Calculated properties

## baddeleyite (zirconia), Sr–F complex (Sr(Zr)–F(i)), charge -3, atom: O with 3 Zr at 1.99 to 2.82 Å, 1 O at 2.41 Å, 1 Sr at 2.43 Å and 1 F at 2.44 Å, 2.4 Å from the defect
HSE06 ΔSCF on r2SCAN geometries results
remark: such values missed their lab check
O 1s binding energy shift with respect to the corresponding site in the pristine bulk: -1.31 eV
O 1s core-level binding energy shift relative to the average over O sites in the perfect crystal: -1.56 eV

## amorphous indium gallium zinc oxide with an atomic ratio of In:Ga:Zn = 1:1:4, O atom (of a hydroxyl; neighbours Ga at 1.92 Å (which has 5 O), Zn at 2.00 Å (4 O), In at 2.35 Å (6 O); H at 1.008 Å; 1.01 Å from the defect) at interstitial H (charge +1; as a hydroxyl; nearest metals Zn at 2.4 Å, Ga at 2.4 Å, Zn at 2.6 Å, In at 2.7 Å and Ga at 2.8 Å)
HSE06 ΔSCF on r2SCAN geometries results
remark: a learned potential made the glass; includes a lasting rearrangement of the glass; without the cell's charged background, about 0.2 eV higher per unit of positive charge
oxygen 1s core-level binding energy minus its mean value in the film without defects: 2.17 eV

## amorphous indium gallium zinc oxide with an atomic ratio of In:Ga:Zn = 2:3:1, O atom (neighbours Ga at 1.81 Å (which has 4 O), Ga at 1.87 Å (4 O), Zn at 1.92 Å (4 O); 2.65 Å from the defect) at an O vacancy (charge 0; the missing O was bonded to 1 In, 2 Ga and 1 Zn; nearest metals In at 1.6 Å, Ga at 1.7 Å, Ga at 2.3 Å, Zn at 2.8 Å and Ga at 3.4 Å)
r2SCAN ΔSCF results
remark: not checked against measurements; a learned potential made the glass
oxygen 1s core-level binding energy minus its mean value in the film without defects: 0.63 eV

## bare In0.5Ga0.5As(110), O atom (in O2; bonded to O, and to Ga of the surface) of reacted O3 (split into O2 (on As and Ga) and O (on As and Ga)), coverage 0.69 per nm²
PBEsol ΔSCF on r2SCAN+rVV10 geometries results
remark: not checked against measurements; the alloy is an ordered stand-in; other products may be lower; less sure, as electrons probably drifted into a level that the hole pulls down
ΔEB(O 1s) vs. gaseous O3 (O bonded to 2 O): -11.24 eV

## non-crystalline HfO2 layer over a non-crystalline SiO2 underlayer, O atom (bonded to 3 Hf at 2.06 to 2.12 Å; 3.6 Å from the defect's centre; 2.0 Å into the amorphous HfO2 from the interface) at an O vacancy with added H (charge +1; at the interface) in a stack
r2SCAN ΔSCF on HSE06 geometries results
remark: atoms' shifts narrowly missed their lab check; one small model of the interface
O 1s CLS vs. the same atom with the defect absent: 0.20 eV

## a-HfO2/ML-MoS2, O atom (bonded to 1 H at 0.97 Å and 2 Hf at 2.10 to 2.17 Å; bonded to the added H; 1.1 Å into the amorphous HfO2 from the interface) at Cl on S's site with added H (charge +1; spin moment 1 μB; 0.6 Å into the monolayer MoS2 from the interface) in a stack
r2SCAN ΔSCF on HSE06+D3(BJ) geometries results
remark: atoms' shifts narrowly missed their lab check; one small model of the interface; the mean of any spin-split line
O 1s CLS vs. the same atom with the defect absent: 2.62 eV

## (0001) Al0.25Ga0.75N capped with Al2O3, O atom (bonded to 3 Al at 1.76 to 2.08 Å; 2.8 Å from the defect's centre; 5.1 Å into the amorphous Al2O3 from the interface at the Ga face (0001) of Al0.25Ga0.75N) at an O vacancy (charge 0; 3.6 Å into the amorphous Al2O3 from the interface at the Ga face (0001) of Al0.25Ga0.75N) in a stack
r2SCAN ΔSCF on HSE06 geometries results
remark: atoms' shifts narrowly missed their lab check; one small model of the interface; the glass has partly ordered
O 1s binding energy shift relative to the average inside the defect-free amorphous Al2O3: -0.71 eV

## amorphous Ga-Zn-O with Ga:Zn = 1:1, O atom (neighbours Ga at 1.85 Å (which has 5 O), Ga at 1.97 Å (5 O), Zn at 2.00 Å (5 O)), no defects, quench #5
r2SCAN ΔSCF results
remark: not checked against measurements; a learned potential made the glass
oxygen 1s core-level binding energy minus its mean value in the film without defects: -0.76 eV

## amorphous InGaZnO4 with a low mass density of 5.24 g cm⁻³, O atom (neighbours Ga at 1.94 Å (which has 3 O), Zn at 1.95 Å (4 O), In at 2.04 Å (5 O); 2.61 Å from the defect) at an O vacancy with one H 2.1 Å away (charge -1; as H on metal; the missing O was bonded to 2 Ga and 1 Zn; the metals nearest to the vacant site are Ga at 1.4 Å, Ga at 1.4 Å, Zn at 1.9 Å, Ga at 3.8 Å and In at 3.8 Å)
r2SCAN ΔSCF results
remark: not checked against measurements; a learned potential made the glass; metals trap two of the electrons, and in HSE06 such forms are almost never as stable as charge +1; without the cell's charged background, about 0.2 eV higher per unit of positive charge
oxygen 1s core-level binding energy minus its mean value in the film without defects: -0.46 eV

## amorphous In-Zn-O with In:Zn = 5:1, O atom (neighbours In at 2.12 Å (which has 6 O), In at 2.19 Å (5 O), In at 2.23 Å (6 O), In at 2.23 Å (5 O); 2.9 Å from the defect) at an O vacancy holding one H (charge +1; as H on metal; the missing O was bonded to 3 In; nearest metals In at 2.0 Å, In at 2.0 Å, In at 2.2 Å, Zn at 3.3 Å and In at 3.6 Å)
HSE06 ΔSCF on r2SCAN geometries results
remark: not checked against measurements; a learned potential made the glass; without the cell's charged background, about 0.2 eV higher per unit of positive charge
oxygen 1s core-level binding energy minus its mean value in the film without defects: 0.25 eV

## hexagonal La2O3 [P-3m1], Ge on La's site next to a vacancy of O, charge +3, on the O site with 6 La at 2.73 Å and the O site with 4 La at 2.37 to 2.45 Å, atom: O with 1 Ge at 1.78 Å and 3 La at 2.52 to 2.90 Å, 1.8 Å from the defect
PBEsol ΔSCF on r2SCAN geometries results
remark: such values missed their lab check
O 1s binding energy shift with respect to the corresponding site in the pristine bulk: 1.35 eV
O 1s core-level binding energy shift relative to the average over O sites in the perfect crystal: 1.48 eV

## silanol-terminated SiO2 (α-cristobalite, (101) face) with 4.9 single ≡Si–OH sites per nm², O atom (bonded to C and Zr; one of 4 alike) of intact adsorbed Zr(OiPr)4, adsorbed at a surface density of 0.61 × 10¹⁴ per cm²
PBEsol ΔSCF on r2SCAN+rVV10 geometries results
remark: not checked against measurements; at best metastable, as a reacted form is lower
core-level O 1s binding-energy shift (relative to O bonded to C and Zr in gaseous Zr(OiPr)4): -0.16 eV

## HfO2/SiO2/(110) Si heterostructure, O atom (bonded to 1 Si at 1.59 Å and 1 Hf at 1.97 Å with an angle of 129°; 3.0 Å from the defect's centre; 0.3 Å into the amorphous SiO2 from the SiO2/HfO2 interface nearest the channel's upper face) at an O vacancy (charge 0; 0.9 Å into the amorphous HfO2 from the SiO2/HfO2 interface nearest the channel's upper face) in a stack
PBEsol ΔSCF on HSE06 geometries results
remark: atoms' shifts narrowly missed their lab check; one small model of the interface
O 1s CLS vs. the same atom with the defect absent: -0.01 eV
initial-state contribution to the O 1s core-level shift relative to the same atom without the defect: 0.08 eV
core-hole screening contribution to the O 1s shift with respect to the same atom in the absence of the defect: -0.09 eV

## amorphous Ga2O3 (a-Ga2O3), O atom (neighbours Ga at 1.82 Å (which has 4 O), Ga at 1.87 Å (4 O), Ga at 2.11 Å (6 O)), no defects, quench #5
LAK ΔSCF on r2SCAN geometries results
remark: not checked against measurements; a learned potential made the glass
oxygen 1s core-level binding energy minus its mean value in the film without defects: 0.20 eV

## amorphous In-Ga-O with In:Ga = 1:5, O atom (of a hydroxyl; neighbours Ga at 1.84 Å (which has 4 O), Ga at 1.89 Å (5 O); H at 1.027 Å; 1.03 Å from the defect) at interstitial H (charge +1; as a hydroxyl; nearest metals Ga at 2.3 Å, Ga at 2.5 Å, In at 2.8 Å, Ga at 2.8 Å and In at 3.3 Å)
HSE06 ΔSCF on r2SCAN geometries results
remark: a learned potential made the glass; includes a lasting rearrangement of the glass; without the cell's charged background, about 0.2 eV higher per unit of positive charge
oxygen 1s core-level binding energy minus its mean value in the film without defects: 1.06 eV

## cubic yttrium oxide, Al–Zr complex (AlY–ZrY), charge +1, on the Y site with 6 O at 2.28 Å and the Y site with 6 O at 2.25 to 2.33 Å, atom: O with 1 Zr at 2.05 Å and 2 Y at 2.22 to 2.26 Å, 2.1 Å from the defect
r2SCAN ΔSCF results
remark: such values missed their lab check
binding-energy shift of the O 1s photoemission peak from its position in the defect-free material: 0.07 eV
initial-state contribution to the O 1s core-level shift relative to the perfect crystal: 0.17 eV
ΔEB(O 1s) due to final-state effects (vs. the pristine host): -0.10 eV

## amorphous HfO2 on monolayer WSe2, O atom (bonded to 3 Hf at 2.08 to 2.21 Å; 3.9 Å from the defect's centre; 2.8 Å into the amorphous HfO2 from the interface) at an O vacancy (charge 0; 1.5 Å into the amorphous HfO2 from the interface) in a stack
r2SCAN ΔSCF on HSE06+D3(BJ) geometries results
remark: atoms' shifts narrowly missed their lab check; one small model of the interface
O 1s CLS vs. the same atom with the defect absent: -0.11 eV

## amorphous HfO2 on amorphous InGaZnO4, O atom (bonded to 3 Hf at 2.00 to 2.28 Å; 2.4 Å from the defect's centre; 4.5 Å into the amorphous HfO2 from the interface) at an O vacancy (charge +2; 3.7 Å into the amorphous HfO2 from the interface) in a stack
PBEsol ΔSCF on HSE06 geometries results
remark: atoms' shifts narrowly missed their lab check; one small model of the interface; includes a wider rearrangement of the stack
O 1s CLS vs. the same atom with the defect absent: 0.61 eV
initial-state contribution to the O 1s core-level shift relative to the same atom without the defect: 0.55 eV
core-hole screening contribution to the O 1s shift with respect to the same atom in the absence of the defect: 0.06 eV

## rutile TiO2 [P42/mnm], Al on Ti's site next to Ga on Ti's site, charge -2, atom: O with 1 Ti at 1.85 Å, 1 Al at 1.89 Å and 1 Ga at 1.97 Å, 1.9 Å from the defect
HSE06 ΔSCF on r2SCAN geometries results
remark: such values missed their lab check
binding-energy shift of the O 1s photoemission peak from its position in the defect-free material: -0.07 eV

## amorphous Al2O3 with 7.2 OH per nm², O atom (bonded to C and Hf; one of 3 alike) of intact adsorbed Hf(OEt)4, coverage 0.45 per nm²
PBEsol ΔSCF on r2SCAN+rVV10 geometries results
remark: not checked against measurements; one small patch, and a learned potential made the glass; the surface is metastable, as it has a lower form; a bond of the surface opens
core-level O 1s binding-energy shift (relative to O bonded to C and Hf in gaseous Hf(OEt)4, a mean over 4 such atoms): -1.25 eV

## amorphous In-Ga-O with In:Ga = 2:1, O atom (of a hydroxyl; neighbours In at 2.13 Å (which has 6 O), In at 2.16 Å (6 O); H at 0.985 Å; 0.98 Å from the defect) at interstitial H (charge +1; as a hydroxyl; nearest metals In at 2.5 Å, In at 2.6 Å, In at 2.7 Å, In at 2.7 Å and Ga at 3.2 Å)
HSE06 ΔSCF on r2SCAN geometries results
remark: a learned potential made the glass; without the cell's charged background, about 0.2 eV higher per unit of positive charge
oxygen 1s core-level binding energy minus its mean value in the film without defects: 1.07 eV

## amorphous indium gallium zinc oxide with an atomic ratio of In:Ga:Zn = 2:1:3, hydroxyl's O at interstitial H (charge +1)
HSE06 ΔSCF on r2SCAN geometries results
remark: a learned potential made the glass; without the cell's charged background, about 0.2 eV higher per unit of positive charge; some sites include a lasting rearrangement of the glass
O 1s XPS binding energy shift from the oxygen average of the defect-free film, mean of the 5 sites coordinated to 1 In and 2 Zn: 1.27 eV
O 1s XPS binding-energy shift from the element's average in the defect-free film (mean over the 5 sites 3-fold coordinated by Zn): 1.64 eV

## amorphous In-Zn-O with In:Zn = 1:2, O atom (neighbours Zn at 2.00 Å (which has 4 O), In at 2.12 Å (5 O), In at 2.17 Å (5 O), In at 2.42 Å (6 O); 2.68 Å from the defect) at an O vacancy (charge +2; the missing O was bonded to 2 In and 2 Zn; nearest metals Zn at 2.2 Å, Zn at 2.7 Å, In at 2.8 Å, In at 3.0 Å and Zn at 3.1 Å)
LAK ΔSCF on r2SCAN geometries results
remark: not checked against measurements; a learned potential made the glass; without the cell's charged background, about 0.2 eV higher per unit of positive charge
oxygen 1s core-level binding energy minus its mean value in the film without defects: -0.06 eV

## pristine surface of amorphous HfO2, O atom (in C2H3O2; bonded to C; accepting an H bond from O) of reacted acetic acid (split into C2H3O2 (on Hf) and H (on O)), adsorbed at a surface density of 0.84 × 10¹⁴ per cm²
HSE06 ΔSCF on r2SCAN+rVV10 geometries results
remark: not checked against measurements; one small patch, and a learned potential made the glass; other products may be lower
O 1s core-level shift (CLS) from the line of O bound to C in gas-phase AcOH: -1.26 eV

## 4H-SiC substrate with its polar faces covered by nitrided SiO2, O atom (bonded to 3 Si at 1.75 to 1.76 Å; 4.2 Å from the defect's centre; 3.1 Å into the amorphous SiO2 from the interface at the Si face (0001) of 4H-SiC) at an O vacancy (charge +2; 5.4 Å into the amorphous SiO2 from the interface at the C face (000-1) of 4H-SiC) in a stack
HSE06 ΔSCF results
remark: atoms' shifts narrowly missed their lab check; one small model of the interface; not converged with the cell's size
O 1s binding energy shift relative to the average inside the defect-free amorphous SiO2: 1.89 eV

## amorphous indium gallium zinc oxide with an atomic ratio of In:Ga:Zn = 3:2:1, O atom (neighbours Ga at 1.87 Å (which has 4 O), In at 2.18 Å (6 O), In at 2.28 Å (6 O), In at 2.31 Å (6 O)), no defects, quench #5
r2SCAN ΔSCF results
remark: not checked against measurements; a learned potential made the glass
oxygen 1s core-level binding energy minus its mean value in the film without defects: 0.06 eV

## amorphous indium gallium zinc oxide with an atomic ratio of In:Ga:Zn = 1:4:1, O atom (neighbours Ga at 1.84 Å (which has 4 O), Ga at 1.88 Å (4 O), In at 2.15 Å (6 O)), no defects, quench #8
LAK ΔSCF on r2SCAN geometries results
remark: not checked against measurements; a learned potential made the glass
oxygen 1s core-level binding energy minus its mean value in the film without defects: -0.14 eV

## non-crystalline Al2O3 layer over a non-crystalline InGaZnO4 underlayer, O atom (bonded to 1 H at 0.97 Å, 1 Zn at 2.04 Å and 2 In at 2.27 to 2.36 Å; bonded to the added H; 7.0 Å into the amorphous InGaZnO4 from the interface) at an O vacancy with added 2 H (charge +4; 6.3 Å into the amorphous InGaZnO4 from the interface) in a stack
r2SCAN ΔSCF on HSE06 geometries results
remark: atoms' shifts narrowly missed their lab check; one small model of the interface; includes a wider rearrangement of the stack; an unsure alignment; the passivant doesn't stay bonded at the defect
O 1s CLS vs. the same atom with the defect absent: 2.15 eV

## orthorhombic-phase Hf0.5Zr0.5O2 with TiN(111) top and bottom electrodes and 5.6 O atoms added per nm², O atom (bonded to 2 Hf at 2.11 to 2.33 Å, 1 Zr at 2.21 Å and 1 La at 2.36 Å; bonded to the added La; 4.1 Å into the orthorhombic Hf0.5Zr0.5O2 from the electrode's outer plane that the polarization points away from) at La on Zr's site (2.9 Å into the orthorhombic Hf0.5Zr0.5O2 from the electrode's outer plane that the polarization points away from) in a stack
PBEsol ΔSCF on r2SCAN geometries results
remark: atoms' shifts narrowly missed their lab check; one small model of the interface; the oxide has a head-to-head domain wall; the shift's zero is unsure by a few tenths of an eV
O 1s XPS shift relative to the mean line of pristine orthorhombic-phase Hf0.5Zr0.5O2, 3 to 5.5 Å from the metal: -0.43 eV
initial-state part of the O 1s shift (relative to the mean line 3 to 5.5 Å from the metal in the orthorhombic Hf0.5Zr0.5O2 without the defect): -0.44 eV
final-state (screening) part of the O 1s shift (relative to the mean line 3 to 5.5 Å from the metal in the orthorhombic Hf0.5Zr0.5O2 without the defect): 0.01 eV

## HfO2/Si(001) stack, O atom (bonded to 3 Hf at 2.00 to 2.12 Å; 2.6 Å from the defect's centre; 3.8 Å into the amorphous HfO2 from the interface) at an O vacancy (charge 0; 3.2 Å into the amorphous HfO2 from the interface) in a stack
r2SCAN ΔSCF on HSE06 geometries results
remark: atoms' shifts narrowly missed their lab check; one small model of the interface
O 1s CLS vs. the same atom with the defect absent: -0.03 eV

## bare (100)-oriented copper surface, O atom (in CO; bonded to C) of the adsorbed product of the step CoCp(CO)2 → Co(C5H5)(CO)* + CO*, adsorbed at a surface density of 0.99 × 10¹⁴ per cm²
RPBE ΔSCF on r2SCAN+rVV10 geometries results
remark: not checked against measurements; the product may have lower forms
EB(O 1s) plus adsorbate-free surface work function, minus EB of O bonded to C in gaseous CoCp(CO)2: -3.36 eV

## o-Hf0.5Zr0.5O2(100) on a-Al2O3, O atom (bonded to 2 Al at 1.84 to 2.14 Å, 1 Hf at 2.22 Å and 1 Zr at 2.32 Å; 2.2 Å from the defect's centre; 0.1 Å into the amorphous Al2O3 from the interface) at an O vacancy (charge +2; at the interface) in a stack
PBEsol ΔSCF on HSE06 geometries results
remark: atoms' shifts narrowly missed their lab check; one small model of the interface; the alloy is an ordered stand-in
O 1s CLS vs. the same atom with the defect absent: 0.60 eV
initial-state contribution to the O 1s core-level shift relative to the same atom without the defect: 0.73 eV
core-hole screening contribution to the O 1s shift with respect to the same atom in the absence of the defect: -0.13 eV